Relaxed structures from a DFT study of adsorbed atomic F on the (110) surface of W (Im-3m); unreconstructed, with the step along [1-11], on the vicinal (5 4 -1) surface with terraces 11.6 Å wide, one F per 8.2 Å of step

They can include metastable forms, forms that only their symmetry keeps from distorting, and reference structures, such as a clean host or a free molecule. Many lattices were held, and may come from another functional.

A slab (1 F and 69 W atoms), relaxed in PBEsol with the first 33 atoms held:
70
Lattice="8.2008 0 0 0 11.8105 0 0 0 24.7" pbc="T T F"
W 0.911 7.592 5.492
W 3.645 7.592 5.492
W 6.378 7.592 5.492
W 1.822 10.123 5.979
W 4.556 10.123 5.979
W 7.29 10.123 5.979
W 0 0.844 6.466
W 2.734 0.844 6.466
W 5.467 0.844 6.466
W 0.911 3.374 6.954
W 3.645 3.374 6.954
W 6.378 3.374 6.954
W 1.822 5.905 7.441
W 4.556 5.905 7.441
W 7.29 5.905 7.441
W 0 8.436 7.928
W 2.734 8.436 7.928
W 5.467 8.436 7.928
W 0.911 10.967 8.415
W 3.645 10.967 8.415
W 6.378 10.967 8.415
W 1.822 1.687 8.902
W 4.556 1.687 8.902
W 7.29 1.687 8.902
W 0 4.218 9.389
W 2.734 4.218 9.389
W 5.467 4.218 9.389
W 0.911 6.749 9.876
W 3.645 6.749 9.876
W 6.378 6.749 9.876
W 1.822 9.28 10.363
W 4.556 9.28 10.363
W 7.29 9.28 10.363
W 0.001 11.808 10.847
W 2.732 11.806 10.848
W 5.467 11.808 10.842
W 0.9 2.537 11.316
W 3.634 2.536 11.316
W 6.37 2.538 11.314
W 1.786 5.079 11.84
W 4.52 5.081 11.844
W 7.254 5.081 11.841
W 2.692 7.593 12.328
W 5.427 7.597 12.325
W 8.164 7.598 12.321
W 0.9 10.117 12.813
W 3.628 10.12 12.807
W 6.369 10.124 12.794
W 1.821 0.834 13.285
W 4.556 0.839 13.266
W 7.284 0.835 13.272
W 2.716 3.375 13.751
W 5.448 3.373 13.755
W 8.183 3.369 13.755
W 0.88 5.936 14.299
W 3.616 5.925 14.304
W 6.351 5.914 14.3
W 1.803 8.407 14.691
W 4.56 8.443 14.666
W 7.254 8.426 14.657
W 2.767 11.01 15.181
W 5.45 10.972 15.156
W 8.153 10.971 15.196
W 6.399 1.65 15.615
W 0.937 1.686 15.609
W 3.661 1.655 15.618
W 1.881 4.135 16.025
W 4.613 4.127 16.028
W 7.34 4.12 16.028
F 1.532 9.893 16.496

A slab (1 F and 69 W atoms), relaxed in PBEsol with the first 33 atoms held:
70
Lattice="8.2008 0 0 0 11.8105 0 0 0 24.7" pbc="T T F"
W 0.911 7.592 5.492
W 3.645 7.592 5.492
W 6.378 7.592 5.492
W 1.822 10.123 5.979
W 4.556 10.123 5.979
W 7.29 10.123 5.979
W 0 0.844 6.466
W 2.734 0.844 6.466
W 5.467 0.844 6.466
W 0.911 3.374 6.954
W 3.645 3.374 6.954
W 6.378 3.374 6.954
W 1.822 5.905 7.441
W 4.556 5.905 7.441
W 7.29 5.905 7.441
W 0 8.436 7.928
W 2.734 8.436 7.928
W 5.467 8.436 7.928
W 0.911 10.967 8.415
W 3.645 10.967 8.415
W 6.378 10.967 8.415
W 1.822 1.687 8.902
W 4.556 1.687 8.902
W 7.29 1.687 8.902
W 0 4.218 9.389
W 2.734 4.218 9.389
W 5.467 4.218 9.389
W 0.911 6.749 9.876
W 3.645 6.749 9.876
W 6.378 6.749 9.876
W 1.822 9.28 10.363
W 4.556 9.28 10.363
W 7.29 9.28 10.363
W 0.004 -0.001 10.849
W 5.468 -0.001 10.844
W 2.734 11.809 10.849
W 0.902 2.537 11.318
W 3.635 2.536 11.317
W 6.37 2.539 11.316
W 1.789 5.082 11.839
W 4.526 5.085 11.839
W 7.257 5.085 11.838
W 2.702 7.599 12.327
W 5.434 7.601 12.324
W 8.165 7.601 12.313
W 0.909 10.128 12.81
W 3.646 10.127 12.803
W 6.38 10.129 12.8
W 1.821 0.831 13.287
W 4.553 0.831 13.274
W 7.282 0.834 13.278
W 2.725 3.38 13.744
W 5.453 3.375 13.751
W 8.185 3.376 13.754
W 0.888 5.923 14.291
W 3.628 5.926 14.303
W 6.356 5.924 14.299
W 1.84 8.416 14.633
W 4.571 8.454 14.667
W 7.313 8.453 14.657
W 8.178 10.941 15.229
W 2.732 11.002 15.231
W 5.458 10.985 15.164
W 0.941 1.726 15.596
W 3.657 1.664 15.611
W 6.401 1.662 15.612
W 1.882 4.149 16.025
W 4.612 4.129 16.026
W 7.334 4.136 16.027
F 1.342 10.641 16.825

A slab (1 F and 69 W atoms), relaxed in PBEsol with the first 33 atoms held:
70
Lattice="8.2008 0 0 0 11.8105 0 0 0 24.7" pbc="T T F"
W 0.911 7.592 5.492
W 3.645 7.592 5.492
W 6.378 7.592 5.492
W 1.822 10.123 5.979
W 4.556 10.123 5.979
W 7.29 10.123 5.979
W 0 0.844 6.466
W 2.734 0.844 6.466
W 5.467 0.844 6.466
W 0.911 3.374 6.954
W 3.645 3.374 6.954
W 6.378 3.374 6.954
W 1.822 5.905 7.441
W 4.556 5.905 7.441
W 7.29 5.905 7.441
W 0 8.436 7.928
W 2.734 8.436 7.928
W 5.467 8.436 7.928
W 0.911 10.967 8.415
W 3.645 10.967 8.415
W 6.378 10.967 8.415
W 1.822 1.687 8.902
W 4.556 1.687 8.902
W 7.29 1.687 8.902
W 0 4.218 9.389
W 2.734 4.218 9.389
W 5.467 4.218 9.389
W 0.911 6.749 9.876
W 3.645 6.749 9.876
W 6.378 6.749 9.876
W 1.822 9.28 10.363
W 4.556 9.28 10.363
W 7.29 9.28 10.363
W 0 0.002 10.845
W 2.735 0 10.844
W 5.468 0 10.843
W 0.9 2.54 11.322
W 3.629 2.539 11.317
W 6.362 2.542 11.324
W 1.79 5.082 11.847
W 4.527 5.083 11.843
W 7.262 5.087 11.841
W 2.7 7.597 12.325
W 5.436 7.598 12.325
W 8.168 7.599 12.327
W 0.906 10.122 12.797
W 3.639 10.121 12.796
W 6.373 10.124 12.8
W 1.823 0.841 13.276
W 4.559 0.839 13.274
W 7.295 0.834 13.275
W 5.473 3.373 13.739
W 2.73 3.379 13.77
W 8.191 3.377 13.755
W 0.9 5.909 14.322
W 3.64 5.913 14.287
W 6.354 5.909 14.311
W 1.836 8.448 14.669
W 4.572 8.445 14.665
W 7.305 8.446 14.671
W 2.72 10.975 15.159
W 5.459 10.985 15.163
W 8.193 10.979 15.167
W 0.945 1.678 15.619
W 3.677 1.664 15.595
W 6.393 1.681 15.611
W 7.317 4.127 16.035
W 1.849 4.135 16.075
W 4.624 4.156 16.103
F 3.214 4.606 17.595

A slab (1 F and 69 W atoms), relaxed in PBEsol with the first 33 atoms held:
70
Lattice="8.2008 0 0 0 11.8105 0 0 0 24.7" pbc="T T F"
W 0.911 7.592 5.492
W 3.645 7.592 5.492
W 6.378 7.592 5.492
W 1.822 10.123 5.979
W 4.556 10.123 5.979
W 7.29 10.123 5.979
W 0 0.844 6.466
W 2.734 0.844 6.466
W 5.467 0.844 6.466
W 0.911 3.374 6.954
W 3.645 3.374 6.954
W 6.378 3.374 6.954
W 1.822 5.905 7.441
W 4.556 5.905 7.441
W 7.29 5.905 7.441
W 0 8.436 7.928
W 2.734 8.436 7.928
W 5.467 8.436 7.928
W 0.911 10.967 8.415
W 3.645 10.967 8.415
W 6.378 10.967 8.415
W 1.822 1.687 8.902
W 4.556 1.687 8.902
W 7.29 1.687 8.902
W 0 4.218 9.389
W 2.734 4.218 9.389
W 5.467 4.218 9.389
W 0.911 6.749 9.876
W 3.645 6.749 9.876
W 6.378 6.749 9.876
W 1.822 9.28 10.363
W 4.556 9.28 10.363
W 7.29 9.28 10.363
W 0.001 -0.001 10.843
W 2.735 0.001 10.843
W 5.468 11.809 10.843
W 0.903 2.538 11.318
W 3.632 2.536 11.319
W 6.369 2.538 11.316
W 1.79 5.083 11.84
W 4.525 5.083 11.84
W 7.257 5.084 11.842
W 2.702 7.597 12.325
W 5.434 7.605 12.325
W 8.168 7.598 12.325
W 0.907 10.126 12.789
W 3.639 10.121 12.793
W 6.399 10.136 12.816
W 1.799 0.819 13.285
W 4.553 0.838 13.27
W 7.288 0.843 13.263
W 2.72 3.373 13.752
W 5.45 3.378 13.753
W 8.188 3.378 13.754
W 0.889 5.93 14.3
W 3.624 5.927 14.302
W 6.357 5.924 14.303
W 7.31 8.447 14.651
W 1.837 8.452 14.654
W 4.567 8.458 14.668
W 2.731 10.976 15.14
W 5.451 11.006 15.146
W 8.19 10.928 15.426
W 0.933 1.677 15.605
W 3.67 1.661 15.618
W 6.402 1.673 15.597
W 1.876 4.132 16.027
W 4.604 4.125 16.026
W 7.345 4.132 16.026
F 0.004 10.534 17.275

A slab (1 F and 69 W atoms), relaxed in PBEsol with the first 33 atoms held:
70
Lattice="8.2008 0 0 0 11.8105 0 0 0 24.7" pbc="T T F"
W 0.911 7.592 5.492
W 3.645 7.592 5.492
W 6.378 7.592 5.492
W 1.822 10.123 5.979
W 4.556 10.123 5.979
W 7.29 10.123 5.979
W 0 0.844 6.466
W 2.734 0.844 6.466
W 5.467 0.844 6.466
W 0.911 3.374 6.954
W 3.645 3.374 6.954
W 6.378 3.374 6.954
W 1.822 5.905 7.441
W 4.556 5.905 7.441
W 7.29 5.905 7.441
W 0 8.436 7.928
W 2.734 8.436 7.928
W 5.467 8.436 7.928
W 0.911 10.967 8.415
W 3.645 10.967 8.415
W 6.378 10.967 8.415
W 1.822 1.687 8.902
W 4.556 1.687 8.902
W 7.29 1.687 8.902
W 0 4.218 9.389
W 2.734 4.218 9.389
W 5.467 4.218 9.389
W 0.911 6.749 9.876
W 3.645 6.749 9.876
W 6.378 6.749 9.876
W 1.822 9.28 10.363
W 4.556 9.28 10.363
W 7.29 9.28 10.363
W 5.469 0.001 10.844
W 0.001 11.806 10.843
W 2.735 11.806 10.844
W 0.903 2.538 11.315
W 3.639 2.539 11.312
W 6.372 2.539 11.312
W 1.794 5.083 11.841
W 4.526 5.085 11.842
W 7.257 5.084 11.834
W 2.707 7.601 12.33
W 5.442 7.604 12.329
W 8.172 7.603 12.345
W 0.901 10.109 12.808
W 3.63 10.111 12.797
W 6.364 10.116 12.799
W 1.828 0.84 13.26
W 4.559 0.837 13.27
W 7.291 0.836 13.273
W 5.456 3.371 13.749
W 8.188 3.371 13.749
W 2.73 3.37 13.75
W 0.907 5.885 14.26
W 3.632 5.932 14.301
W 6.375 5.931 14.3
W 7.278 8.42 14.73
W 1.836 8.468 14.743
W 4.56 8.455 14.672
W 8.182 11.042 15.141
W 2.708 10.994 15.155
W 5.444 10.986 15.158
W 0.948 1.672 15.613
W 3.678 1.664 15.616
W 6.403 1.665 15.62
W 1.892 4.127 16.019
W 4.618 4.128 16.02
W 7.349 4.12 16.02
F 0.439 8.259 16.357

A slab (1 F and 69 W atoms), relaxed in PBEsol with the first 33 atoms held:
70
Lattice="8.2008 0 0 0 11.8105 0 0 0 24.7" pbc="T T F"
W 0.911 7.592 5.492
W 3.645 7.592 5.492
W 6.378 7.592 5.492
W 1.822 10.123 5.979
W 4.556 10.123 5.979
W 7.29 10.123 5.979
W 0 0.844 6.466
W 2.734 0.844 6.466
W 5.467 0.844 6.466
W 0.911 3.374 6.954
W 3.645 3.374 6.954
W 6.378 3.374 6.954
W 1.822 5.905 7.441
W 4.556 5.905 7.441
W 7.29 5.905 7.441
W 0 8.436 7.928
W 2.734 8.436 7.928
W 5.467 8.436 7.928
W 0.911 10.967 8.415
W 3.645 10.967 8.415
W 6.378 10.967 8.415
W 1.822 1.687 8.902
W 4.556 1.687 8.902
W 7.29 1.687 8.902
W 0 4.218 9.389
W 2.734 4.218 9.389
W 5.467 4.218 9.389
W 0.911 6.749 9.876
W 3.645 6.749 9.876
W 6.378 6.749 9.876
W 1.822 9.28 10.363
W 4.556 9.28 10.363
W 7.29 9.28 10.363
W 0 0.001 10.847
W 2.734 0 10.847
W 5.465 11.809 10.847
W 0.905 2.537 11.324
W 3.635 2.538 11.323
W 6.371 2.539 11.319
W 1.789 5.081 11.841
W 4.522 5.082 11.841
W 7.255 5.084 11.842
W 2.695 7.599 12.325
W 5.431 7.603 12.327
W 8.163 7.601 12.322
W 0.901 10.127 12.788
W 3.637 10.123 12.803
W 6.369 10.123 12.797
W 1.827 0.844 13.295
W 4.566 0.843 13.281
W 7.296 0.847 13.278
W 2.716 3.368 13.769
W 5.448 3.368 13.755
W 8.185 3.37 13.764
W 0.883 5.931 14.306
W 3.621 5.936 14.292
W 6.35 5.924 14.304
W 1.827 8.444 14.668
W 4.569 8.444 14.674
W 7.298 8.45 14.665
W 2.733 10.941 15.12
W 0.007 10.983 15.152
W 5.466 10.986 15.154
W 6.404 1.67 15.626
W 0.922 1.639 15.686
W 3.688 1.688 15.697
W 4.605 4.144 16.016
W 7.338 4.137 16.029
W 1.857 4.194 16.004
F 2.309 1.365 17.291
